Crystal, Space group, System, Method, Remark, Result
HfZrO4 (HZO), "Pc, No. 7", "substitutional Ga impurity at the Hf site (GaHf), polar orthorhombic polymorph, (001) planes occupied alternately by hafnium and zirconium, defect with net charge 0, electron spin 1/2 and symmetry close to C1", DD-PBE0 on HSE06 geometries, "a lower, rearranged state exists", summed spin population Σρ(Ga) -0.01 electrons; summed spin population Σρ(Hf) -0.01 electrons; summed spin population Σρ(O) 1.03 electrons; summed spin population Σρ(Zr) -0.01 electrons
glassy InGaZnO4, -, "O atom (bonded to 2 In, 1 Ga and 1 Zn; 3.11 Å from the defect) at an O vacancy holding two H (charge +2; as one H on metal and a hydroxyl; the missing O was bonded to 2 In, 1 Ga and 1 Zn; nearest metals Ga at 2.0 Å, In at 2.2 Å, Zn at 2.5 Å, In at 2.5 Å and Zn at 3.2 Å)", LAK on r2SCAN geometries, such values missed their lab check; a learned potential made the glass, oxygen-17 quadrupolar coupling C_Q -1.52 MHz
the reaction CHOH* → CH* + OH* on Co/Si-terminated CoSi(100), -, -, harmonic transition-state theory on RPBE//rev-vdW-DF2, -, "log10 of the forward rate constant in s⁻¹ at 200 °C 4.0; log10 of the forward rate constant in s⁻¹ at 300 °C 5.6; log10 of the forward rate constant in s⁻¹ at 400 °C 6.7; log10 of the reverse rate coefficient in s⁻¹ per surface site at 300 °C, for unit coverages of the reacting species -2.6"
Ta(O2)2(OH)3²⁻ ion in water solution, -, "distorted pentagonal bipyramidal, singlet, ligand bound by 4 O; ligand, in any protonation state: peroxide", B3LYP-D4/C-PCM with no outer waters, -, distance from the most positive H to its bonded O atom 0.967 Å; zero point energy EZP 124.8 kJ mol⁻¹; coordination number of the Ta center 7
gaseous PF4, -, name: phosphorus tetrafluoride, CCSD(T)//ωB97X-D3(BJ), not checked against measurements, IE_v 10.65 eV; IE_ad 7.41 eV; electron affinity (vertical) 1.64 eV; adiabatic electron affinity 3.04 eV; VDE of the anion 4.41 eV
zinc-blende boron phosphide, -, "substitutional As impurity at the P site (AsP), charge-neutral", HSE06 hybrid DFT, -, As self-force constant (same in all directions) 23.5 eV/Å²
"NH3 adsorbate on dimerized Si0.5Ge0.5(100), 2×1 reconstruction, every dimer atom carrying exactly one Cl", -, "adsorbed without dissociation, 0.82/nm²", HSE06-D3//r2SCAN+rVV10, not checked against measurements; one random arrangement of the alloy, "adsorption energy, negative when adsorption is favourable -0.51 eV"
tetragonal magnesium fluoride, -, substitutional S impurity at the F site (SF), HSE06 hybrid DFT, a charge may not be stable; the host's gap may be too narrow; not checked against measurements, (2+/3+) triple donor level above the valence band 2.67 eV; (2+/3+) triple donor level below the conduction band 6.79 eV; (+/2+) double donor level above the valence band 2.78 eV; (+/2+) double donor level below the conduction band 6.68 eV